r²SCAN+rVV10 predicts that Sr$_{4}$IrO$_{6}$ [R$\bar{3}$c, #167] (remark: the magnetic order is undecided) has a maximum magnetic moment on an individual atom of 0.47 Bohr magnetons, a μ_0M_s of 0.07 T and a ferromagnetic stabilization energy relative to the lowest competing magnetic order of 0.0 meV per magnetic atom.

HSEsol gives BaAg$_{16}$In$_{16}$Se$_{16}$S$_{15}$ [P2, #3] a calculated E$_{g}$^dir of 0.19 eV and a ρ$_{calc}$ of 5.47 g cm⁻³.

HSE gives NaLa$_{7}$Bi$_{7}$IO$_{32}$ [P2, #3] a calculated band gap of 2.32 eV.

r²SCAN+rVV10 gives Ti5Fe2Ru8Sn2Si3 [R-3m] a ρ$_{calc}$ of 9.02 g cm⁻³, an energy relative to competing phases of 41 meV atom⁻¹ and an energy of cohesion of 6.20 eV per atom.